[r²SCAN] HfRhSn [P-62c], neutral Rh vacancy (10-fold site), 36-atom cell, from the pure elements: defect formation enthalpy ΔHf = 2.8 eV
[r2SCAN+rVV10] orthorhombic YInZnS3 [#63], neutral Zn_In center, 36-atom host supercell, chemical potentials taken from the elemental phases (remark: doubtful: the cell's symmetry or starting geometry may have kept it from a lower structure): defect formation enthalpy ΔHf = 1.7 eV
[optPBE-vdW] trigonal CaCuSn [#157], neutral Ca_i center, 27-atom host supercell, chemical potentials taken from the elemental phases (remark: doubtful: it includes the strain energy of another functional's geometry): defect formation enthalpy ΔHf = 2.6 eV
[r²SCAN] Hf3Si3N8 [C2], neutral Si vacancy (site 2 of 2), 28-atom cell, from the pure elements (remark: doubtful: the cell, or its vacuum, may be too small for this result): defect formation enthalpy ΔHf = 8.3 eV
[r2SCAN+SOC] monoclinic ScSeS [#12], neutral H_i center, 36-atom host supercell, chemical potentials taken from the elemental phases (remark: doubtful: it includes the strain energy of another functional's geometry): defect formation enthalpy ΔHf = 1.1 eV
[r²SCAN] tetragonal La2Ir4ZnGe3 [#115], neutral Va_Ir center (site 1 of 3), 30-atom host supercell, chemical potentials taken from the elemental phases: defect formation enthalpy ΔHf = 1.6 eV
[r2SCAN+rVV10] NbNi2Al [P63/mmc], neutral Ni-on-Nb antisite, 32-atom cell, from the pure elements: defect formation enthalpy ΔHf = 2.0 eV
[PET-MAD-S 1.6 (machine-learned potential)] cubic CaCu4In [#216], neutral Va_In center, 24-atom host supercell, chemical potentials taken from the elemental phases: defect formation enthalpy ΔHf = 1.6 eV